Calculated properties

rhombohedral AgSc2AsTe2 (R-3m) was studied in r2SCAN+rVV10, Reuss's bound at 300 K, where its Reuss bulk modulus at room temperature from dispersion-corrected r2SCAN equals 65.4 GPa.

CuAu-ordered In0.5Al0.5As (P-4m2) was studied in r2SCAN+rVV10, Reuss's bound at 300 K, where its Reuss bulk modulus at room temperature from dispersion-corrected r2SCAN equals 67.1 GPa.